Simulation summary

M05-2X run on rubidium potassium gallium hydride RbK3Ga4H4 [#6] finished: calculated smallest direct gap = 1.619 eV
HSE06 run on SrGeBr6 [Fm-3m] finished: calculated smallest direct gap = 1.346 eV, shear modulus (Hill average) = 5.82 GPa, Young's modulus (Hill average) = 15.85 GPa, elastic constant C11 = 46.04 GPa, elastic constant C12 = 5.71 GPa, elastic constant C44 = 1.63 GPa
r2SCAN+D3(BJ) run on C10Br8N2 [#14], at 2 GPa finished: calculated smallest direct gap = 2.498 eV
HSE06@PBE run on Sb4SSeTe4, two-dimensional (2D) nanosheet finished: calculated smallest direct gap = 1.232 eV
evGW0@PBEsol run on dimercury difluoride (HgF) [#139], at 0.5 GPa finished: calculated smallest direct gap = 4.169 eV
HSE06 run on calcium tin telluride Ca4SnTe5 [#139], at 4.5 GPa finished: calculated smallest direct gap = 0.783 eV
HSE06 run on Zn3Cd2STe4 [#160], +2.25% shear strain between [1-100] and [11-20] finished: calculated smallest direct gap = 1.025 eV, energy relative to the unstrained cell = 0.489 meV/atom, shear stress = 0.420 GPa
MS1 run on GaIn2BN4 [#121] finished: calculated smallest direct gap = 0.657 eV